Calculated properties

crystal	space group	system	method	remark	result
diamond cubic silicon	-	Sb(Si)–H(i) pair, net spin 0 μB at charge +2 and 1 μB at charge +1	HSE06	one charge is never the lowest (negative U); the pair isn't bound at some charges; from an extrapolated curve; such barriers missed their lab check, and real ones can be far lower	classical barrier for electron capture at charge state +2 (configuration-coordinate diagram) 0.56 eV
cubic indium oxide	-	Be(In) defect, on the In site with 6 O neighbours at a mean 2.19 Å, net spin 2 μB at charge +1 and 1 μB at charge 0	HISS	the same atoms are lower as another defect; the host also self-traps holes; from an extrapolated curve; such barriers missed their lab check, and real ones can be far lower	classical h⁺ capture barrier (CCD curve crossing, q_initial = 0) 0.01 eV
baddeleyite-type hafnium oxide	-	B(i) defect, net spin 0 μB at charge +3 and 1 μB at charge +2, in a metastable form at charge +2	r2SCAN	one charge is never the lowest (negative U); from an extrapolated curve; such barriers missed their lab check, and real ones can be far lower	classical barrier for electron capture at charge state +3 (configuration-coordinate diagram) 0.06 eV; ΔEb for e⁻ capture (Marcus), initial charge state +3 0.08 eV
diamond-cubic Ge	Fd-3m	Mn on Ge's site, net spin 4 μB at charge -1 and 5 μB at charge -2	HSE06	from an extrapolated curve; such barriers missed their lab check, and real ones can be far lower	classical h⁺ capture barrier (CCD curve crossing, q_initial = -2) 0.72 eV
alpha-alumina	-	C(i) defect, net spin 1 μB at charge -1 and 0 μB at charge -2	HSE06	such barriers missed their lab check, and real ones can be far lower	classical barrier for electron capture at charge state -1 (configuration-coordinate diagram) 0.06 eV; ΔEb for e⁻ capture (Marcus), initial charge state -1 0.10 eV; Marcus barrier for hole capture in charge state -2 1.76 eV
hexagonal gallium nitride	-	B(Ga)–V(Ga) pair, net spin 1 μB at charge -2 and 0 μB at charge -3	r2SCAN	such barriers missed their lab check, and real ones can be far lower	classical barrier for electron capture at charge state -2 (configuration-coordinate diagram) 0.00 eV; ΔEb for e⁻ capture (Marcus), initial charge state -2 0.01 eV; Marcus barrier for hole capture in charge state -3 0.85 eV
beta-Si3N4	P63/m	S on N's site, on the N site with 3 Si neighbours at a mean 1.74 Å, net spin 1 μB at charge -2 and 0 μB at charge -3, in a metastable form at charge -2	r2SCAN	it has rearranged away from the named sites; one charge is never the lowest (negative U); a lower electronic state was found; such barriers missed their lab check, and real ones can be far lower	classical barrier for electron capture at charge state -2 (configuration-coordinate diagram) 0.00 eV; ΔEb for e⁻ capture (Marcus), initial charge state -2 0.01 eV; Marcus barrier for hole capture in charge state -3 1.13 eV
zinc-blende SiGe	F-43m	B on Ge's site next to a vacancy of Si, an ordered alloy, net spin 0 μB at charge +1 and 1 μB at charge 0	DD-r2SCAN	the carrier changes its orbital on the way; from an extrapolated curve; such barriers missed their lab check, and real ones can be far lower	classical barrier for electron capture at charge state +1 (configuration-coordinate diagram) 2.41 eV
IGZO (InGaZnO4)	P2/m, no. 10	N(O)–V(O) pair, with its cations ordered, on the O site with 2 Ga + 2 Zn neighbours at a mean 1.99 Å and the O site with 2 Ga + 2 Zn neighbours at a mean 1.99 Å, net spin 1 μB at charge +2 and 0 μB at charge +1, in a metastable form at charge +2	r2SCAN	the pair isn't bound at some charges; one charge would lose its carrier to a band; such barriers missed their lab check, and real ones can be far lower	classical barrier for electron capture at charge state +2 (configuration-coordinate diagram) 0.49 eV; classical h⁺ capture barrier (CCD curve crossing, q_initial = +1) 0.24 eV
4H-silicon carbide	P6_3mc, no. 186	Re(Si) defect, on the hexagonal site of Si, net spin 1 μB at charge 0 and 0 μB at charge -1	DD-r2SCAN	such barriers missed their lab check, and real ones can be far lower	classical barrier for electron capture at charge state 0 (configuration-coordinate diagram) 0.25 eV; ΔEb for e⁻ capture (Marcus), initial charge state 0 0.21 eV
zinc-blende GaAs	F-43m	vanadium (V, which isn't a vacancy) on Ga's site, net spin 2 μB at charge 0 and 3 μB at charge -1	DD-r2SCAN	from an extrapolated curve; such barriers missed their lab check, and real ones can be far lower	classical h⁺ capture barrier (CCD curve crossing, q_initial = -1) 1.74 eV
beta-Ga2O3	C2/m	N on O's site, on the O site with 4 Ga neighbours at a mean 2.01 Å, net spin 1 μB at charge 0 and 0 μB at charge -1, in a metastable form at charge 0	r2SCAN	such barriers missed their lab check, and real ones can be far lower	classical barrier for electron capture at charge state 0 (configuration-coordinate diagram) 0.09 eV